First-principles data

[r2SCAN] Ti7HfO16 in P-42m: formation energy = -3.37 eV per atom
[r2SCAN] Zn2BPN4 in Pc: formation energy = -0.67 eV per atom
[PBEsol] ZnRh2MnSb in P4/nmm: formation energy = -0.27 eV per atom
[r2SCAN+rVV10] In3AuNi in P3m1: formation energy = -0.18 eV per atom